Y₂Rh₃Al (R3̄m, #166) by optB88-vdW → density of states within about 0.2 eV of the Fermi level 0.448 states/eV per atom
Mn₂FePb (F4̄3m, #216) by DFT (LDA) (remark: not the ground state) → density of states within about 0.2 eV of the Fermi level 1.361 states/eV per atom, mean Fermi velocity 2.009 10⁵ m/s, spin polarisation near the Fermi level -50.28 %, largest spin moment on one atom 3.317 μB